Within PBE+D3(BJ), an ultrathin sheet of SSeW (parallel-stacked bilayer, S on top of W) (remark: doubtful) is found to have a CBM depth below vacuum of 3.27 eV.

A sheet of WSe2 was studied in r²SCAN+rVV10, where its CBM depth below vacuum equals 3.53 eV.

An ultrathin sheet of GaSe (double layer, interlayer rotation 180°, Se at the Ga top site) was studied in PBEsol+D3(BJ), where its CBM depth below vacuum equals 4.04 eV.

Within PW91, an ultrathin sheet of ordered AlSe₀.₅S₀.₅ (parallel-stacked bilayer, Se on top of S) (remark: doubtful) is found to have a CBM depth below vacuum of 4.18 eV.

An ultrathin sheet of Bi₂SeTe₂ (parallel-stacked bilayer, Te on top of Se) was studied in PBE+D3(BJ), where its CBM depth below vacuum equals 4.55 eV.

Within BLYP, an ultrathin sheet of SeTeW (double layer, interlayer rotation 180°, Te at the Se top site) (remark: doubtful) is found to have a CBM depth below vacuum of 4.37 eV.

Within PBEsol+D3, an ultrathin sheet of CdCl₂ (bilayer, parallel stacking, Cl above subsurface Cl) is found to have a CBM depth below vacuum of 4.39 eV.

Within HSE06@PBE, an ultrathin sheet of ordered In₀.₅Ga₀.₅S (double layer, interlayer rotation 180°, S at the In top site) (remark: doubtful) is found to have a CBM depth below vacuum of 4.63 eV.

An ultrathin sheet of Bi₂Se₂Te (parallel-stacked bilayer, Se on top of Te) was studied in LDA, where its CBM depth below vacuum equals 5.14 eV.

Within HSE06@PBE, an ultrathin sheet of GaS (bilayer, parallel stacking, S over S) is found to have a CBM depth below vacuum of 3.54 eV.

Within PBE+D3(BJ), an ultrathin sheet of ordered In₀.₅Ga₀.₅Se₀.₅Te₀.₅ (parallel-stacked bilayer, Se on top of Ga) (remark: doubtful) is found to have a CBM depth below vacuum of 3.75 eV.

An ultrathin sheet of SSeSn (bilayer, one layer rotated by 180°, Se directly above Se) was studied in rev-vdW-DF2 (remark: doubtful), where its CBM depth below vacuum equals 5.79 eV.

An ultrathin sheet of BiSbSeTe₂ (double layer, interlayer rotation 180°, Te at the Sb top site) was studied in r²SCAN+D3(BJ) (remark: doubtful), where its CBM depth below vacuum equals 4.37 eV.

An ultrathin sheet of GaS₃Sc was studied in HSE06 (remark: doubtful), where its CBM depth below vacuum equals 3.46 eV.

An ultrathin sheet of MoSSe (parallel-stacked bilayer, Se on top of S) was studied in HSE06 (remark: doubtful), where its CBM depth below vacuum equals 4.89 eV.

An ultrathin sheet of Bi₂Te₃ (parallel-stacked bilayer, Te on top of Bi) was studied in LDA, where its CBM depth below vacuum equals 4.60 eV.